Calculated properties

Q: What does DFT-PBEsol give for Mg2CdZn3Te6 (space group P3m1)?
A: The volume is 30.7 Å³/atom.

Task: estimate the DFT (LDA) result for AgInCl4 (space group I-4, No. 82).
Answer: shear modulus (Hill average) 3.73 GPa, Young's modulus (Hill average) 10.47 GPa, elastic constant C11 22.23 GPa, elastic constant C12 17.30 GPa and elastic constant C13 16.09 GPa

Q: What does DFT-HSE06 give for YAlF6 (space group Fm-3m, No. 225)?
A: The mean electron mass is 0.62 m_e.

Q: What does DFT-HSE06 give for Mg2LaHgP3 (space group P63/mmc, No. 194) (+1.2% uniaxial strain along [11-20])?
A: The calculated band gap is 0.50 eV.

Q: What does DFT-HSE06 give for CdZn2STe2 (space group I-4m2, No. 119) (-1.5% uniaxial strain along [001])?
A: The mean transverse strain is 0.568 %.

Q: What does DFT-r2SCAN give for cadmium telluride (CdTe) (+2% biaxial strain in the (111) plane, other dimensions held)?
A: The energy relative to the unstrained cell is 7.207 meV/atom and the mean in-plane stress, positive in tension is 1.736 GPa.

Q: What does PET-OMAD-S (machine-learned potential) give for Sc2InN3 (space group Immm, No. 71)?
A: The bulk modulus is 189 GPa.

Task: estimate the PBEsol+DMFT result for ordered Co2Si0.5Ge0.5 (space group Imma, No. 74) (on the lattice of Pd4SiGe).
Answer: largest lasting moment of a d shell in the paramagnet 1.339 μB, largest instantaneous moment of a d shell 1.768 μB and mass enhancement of the quasiparticles 3.148

Q: What does DFT (LDA) give for Rb2P3N3 (space group Fmmm)?
A: The calculated band gap is 0.45 eV.

Q: What does DFT-PBEsol give for ordered Hf0.5Zr1.5In (space group P-3m1, No. 164)?
A: The density of states within about 0.2 eV of the Fermi level is 1.060 states/eV per atom.

Q: What does PET-OMat-S (machine-learned potential) give for Hf2MgN (space group Cmcm, No. 63)?
A: The bulk modulus is 105 GPa.

Task: estimate the MACE-MPA-0 (machine-learned potential) result for MgScHf (space group P4/nmm, No. 129).
Answer: lowest optical phonon at the zone centre (negative if imaginary) 64.02 cm⁻¹

Experiment gives unstrained SnS (Pnma) a band gap of 1.08 eV (300 K, optical absorption).
Task: estimate the DFT-HSE06 result for tin monosulfide (SnS) (space group Cmc21, No. 36) (-3% biaxial strain in the (001) plane).
Answer: calculated band gap 1.38 eV

Q: What does DFT-r2SCAN give for MgRuPb2O6 (space group C2/m, No. 12) (remark: doubtful)?
A: The lowest optical phonon at the zone centre (negative if imaginary) is 54.41 cm⁻¹.

Q: What does Stillinger-Weber (force field) give for Zn4SSe3 (space group P-43m) (at 4 GPa)?
A: The volume is 21.1 Å³/atom.

Task: estimate the PET-OMat-S (machine-learned potential) result for Sr2Ni2Ru2Si3Ge (space group C2) (+1.5% biaxial strain in the (001) plane) (remark: without LO-TO splitting).
Answer: top optical phonon 400 cm-1

Q: What does DFT-r2SCAN give for Fe3PtB2 (space group Fmm2)?
A: The density is 10.60 g/cm³, the mean distance to the nearest neighbour is 2.212 Å, the lattice constant a is 4.376 Å, the lattice constant b is 7.335 Å, the lattice constant c is 7.502 Å and the mean distance from the Pt site to its 15 nearest neighbours is 2.584 Å.

Q: What does DFT-PBEsol give for Ga3P3Te4Se2 (space group P-1, No. 2)?
A: The energy of formation is 0.00 eV/atom.

Q: What does DFT-HSE06 give for TaTi2W3 (space group P4/mmm, No. 123)?
A: The bulk modulus is 222 GPa.

Task: estimate the DFT (LDA) result for InSbSe3 (space group Cmc21, No. 36) (+3% uniaxial strain along [100]).
Answer: volume 25.6 Å³/atom

Task: estimate the DFT-PBEsol result for TiIr2Au (space group P4/mmm, No. 123).
Answer: bulk modulus 276 GPa

Q: What does MACE-MPA-0 (machine-learned potential) give for Ta3Ru4Cu (space group Pmmm, No. 47) (+4.5% uniaxial strain along [001])?
A: The lowest optical phonon at the zone centre (negative if imaginary) is 71.68 cm⁻¹.

Task: estimate the DFT-HSE06 result for ScInAl2O6 (space group P-3m1, No. 164) (at 4 GPa).
Answer: volume 10.4 Å³/atom

Task: estimate the SevenNet-l3i5 (machine-learned potential) result for barium hexafluoroiridate(IV) (BaIrF6) (space group R-3m, No. 166).
Answer: lowest optical phonon at the zone centre (negative if imaginary) 11.98 cm⁻¹